Compound & Case & Theory & Remark & Enthalpy relative to the separated reactants at 298 K [kJ mol⁻¹] \\
\hline
gas-phase MoOF$_{4}$·Si(OH)(CH$_{3}$)(OSiH$_{3}$)$_{2}$ reactant adduct prior to conversion into Mo(OSi(CH$_{3}$)(OSiH$_{3}$)$_{2}$)(OH)F$_{4}$ & singlet; second reactant: a molecular model of a silanol beside a methyl; surface modeled: a low-k organosilicate & PW6B95-D3(BJ)//ωB97X-D3(BJ) & not checked against measurements & -77.6 \\
intermediate in the gas-phase ligand-exchange reaction TiI4 + Al(CH3)3 → Ti(CH3)I3 + Al(CH3)2I & singlet, with both the old and the new bonds & r²SCAN-D4//ωB97X-D3(BJ) & not checked against measurements & -10.3 \\